Ba2ScO4 [I4/mmm, tetragonal]; OFR2; density of states within about 0.2 eV of the Fermi level: 1.173 states/eV per atom
Ca2Pd2Bi (1 0 0) surface [P4/mbm, tetragonal], 11.6 Å slab; v2-sregTM (remark: doubtful); density of states within about 0.2 eV of the Fermi level: 0.428 states/eV per atom
Y2RhAl4Ge2 [I4/mmm], (101) surface, 8.1 Å film; LDA; work function: 4.1 eV
CdZnGe2As4 [I-4]; PET-OMat-S (machine-learned potential); shear modulus (Hill average): 29.10 GPa; Young's modulus (Hill average): 74.09 GPa; elastic constant C11: 81.02 GPa; elastic constant C12: 41.03 GPa; elastic constant C13: 41.85 GPa; elastic constant C33: 78.57 GPa